First-principles data

When the L12 Al3Sc Σ5 (210)[001] symmetric tilt boundary with W replacing Sc (solute coverage of 0.89 nm⁻²) is calculated with DFT (PBEsol) (remark: not checked against measurements), the E_seg at the most stable site vs. the same site type in bulk Al3Sc (negative if bound) is -0.40 eV.